Calculated properties

Q: What does DFT-r2SCAN give for Li2B3C2N in Cmcm?
A: The heat of formation is -0.62 eV atom⁻¹.

Q: What does r²SCAN+rVV10 give for Sc2Ca2O5 in R-3m?
A: The calculated band gap is 3.88 eV.

Q: What does DFT-PBEsol give for Pt8Ni3Co4 in I4/mmm?
A: The modulus of rigidity (G) is 116 GPa and the Young's modulus of elasticity is 302 GPa.

Task: estimate the r²SCAN+rVV10 result for AsS3(110) surface in P4_132.
Answer: valence band maximum below the vacuum level 5.84 eV

Q: What does r²SCAN+rVV10 give for InAlBr6 in R3?
A: The calculated density is 4.47 g/cm³, the energy relative to the most stable decomposition products is 6 meV/atom and the cohesive energy is 3.03 eV atom⁻¹.

Task: estimate the DFT-r2SCAN result for ZrHf2LuN5 in Cmc2_1.
Answer: V/N 12.4 Å^3/atom

Task: estimate the DFT-r2SCAN result for ScPtAl in Pnma.
Answer: calculated density 8.47 g/cm³, energy relative to the most stable decomposition products -94 meV/atom, cohesive energy 5.67 eV atom⁻¹ and density of states at the Fermi level 0.43 per eV per atom

Task: estimate the r²SCAN+rVV10 result for Ba2PdH4 in Pnma.
Answer: calculated density 5.26 g/cm³ and cohesive energy 3.21 eV atom⁻¹

Task: estimate the DFT-r2SCAN result for TlAsF6 in R-3m.
Answer: V/N 15.6 Å^3/atom

Q: What does r²SCAN+rVV10 give for CoRb3Se3 in Cmce?
A: The B_0 is 20 GPa.

Task: estimate the DFT-r2SCAN result for Zr5Ge3 in Pnma.
Answer: calculated density 6.94 g/cm³, energy relative to the most stable decomposition products 46 meV/atom, cohesive energy 5.84 eV atom⁻¹ and density of states at the Fermi level 0.47 per eV per atom
Experimentally, Zr5Ge3 (Mn5Si3 type, P63/mcm) has a density of 7.29 g/cm³ (x-ray density).

Task: estimate the DFT-r2SCAN result for HfTa2AlB4 in P63/mmc.
Answer: B_0 229 GPa

Q: What does DFT-r2SCAN give for ZrPbBa3S6 in R-3c?
A: The total magnetic moment per atom is 0.00 μB per atom.

Q: What does r²SCAN+rVV10 give for BaY2Hf4S12 in C2/m (element: S)?
A: The surface V_S formation energy is 4.47 eV.

Task: estimate the DFT-r2SCAN result for MgMo2O7 in P21/c.
Answer: calculated band gap 4.05 eV

Q: What does r²SCAN+rVV10 give for YLa31CTe23 in P1?
A: The V/N is 31.1 Å^3/atom.

Task: estimate the r²SCAN+rVV10 result for Rb3P7 in P-3.
Answer: calculated density 2.41 g/cm³, energy relative to the most stable decomposition products 22 meV/atom and cohesive energy 3.23 eV atom⁻¹

Task: estimate the r²SCAN+rVV10 result for Ni2Ca3Ge2Se3 in I4/mmm.
Answer: calculated density 4.81 g/cm³, energy relative to the most stable decomposition products 276 meV/atom, cohesive energy 4.51 eV atom⁻¹ and density of states at the Fermi level 0.28 per eV per atom

Task: estimate the DFT-r2SCAN result for Ni38La9 in R-3m (remark: the magnetic order is undecided).
Answer: maximum local magnetic moment 0.49 Bohr magnetons, magnetisation μ_0M 0.19 T, magnitude of the spin polarisation of the Fermi-level density of states 50 % and magnetic energy difference ΔE = E_other − E_FM (lowest-energy other order) 0.0 meV per magnetic atom

Q: What does DFT-r2SCAN give for Ga2Al4O9 in P3c1?
A: The calculated density is 4.89 g/cm³, the energy relative to the most stable decomposition products is 13 meV/atom and the cohesive energy is 5.93 eV atom⁻¹.

Task: estimate the r²SCAN+rVV10 result for Nb2SrSe4 in Pbcn.
Answer: B_0 69 GPa

Q: What does DFT-HSE06 give for ScGeSe in P4/nmm?
A: The calculated band gap is 0.00 eV.

Q: What does DFT-PBEsol give for Au9MgK2 in Pmm2?
A: The modulus of rigidity (G) is 32 GPa and the Young's modulus of elasticity is 85 GPa.

Q: What does r²SCAN+U give for CoSi2O6 in C2?
A: The heat of formation is -2.22 eV atom⁻¹.

Q: What does r²SCAN+rVV10 give for AlGaLiSbO6 in Pna2_1?
A: The calculated density is 5.34 g/cm³, the energy relative to the most stable decomposition products is 57 meV/atom and the cohesive energy is 5.12 eV atom⁻¹.

Q: What does DFT-r2SCAN give for the dilute limit of Cu doping in ordered Hf0.125Ti0.875N in Fm-3m?
A: The solution energy of Cu relative to its pure element is 2.05 eV, the E_sol(Cu) at the solubility limit is 2.05 eV, the change in supercell volume due to one Cu atom is -3.9 Å³ and the excess of the dissolution enthalpy at saturation over its element-referenced value is 0.00 eV.

Q: What does r²SCAN+rVV10 give for Mg2K3Cl7 in I4/mmm?
A: The total magnetic moment per atom is 0.00 μB per atom.

Task: estimate the r²SCAN+rVV10 result for Bi15Te22 in Cm.
Answer: heat of formation -0.19 eV atom⁻¹

Task: estimate the DFT-r2SCAN result for Sb8O9 in R3m.
Answer: r2SCAN electronic dielectric constant 5.27

Task: estimate the DFT-r2SCAN result for Zn3Ni8MnN3 in Pmmm.
Answer: calculated density 8.01 g/cm³, energy relative to the most stable decomposition products 30 meV/atom, cohesive energy 4.15 eV atom⁻¹ and density of states at the Fermi level 0.49 per eV per atom

Q: What does r²SCAN+rVV10 give for ordered K0.5Na0.5SbF5 in P1?
A: The calculated density is 3.72 g/cm³, the energy relative to the most stable decomposition products is 39 meV/atom and the cohesive energy is 3.91 eV atom⁻¹.

Task: estimate the r²SCAN+rVV10 result for C15 Ir2La.
Answer: calculated band gap 0.00 eV
Experiment gives Ir2La (Fd-3m) a band gap of 0 eV (a metal, no gap).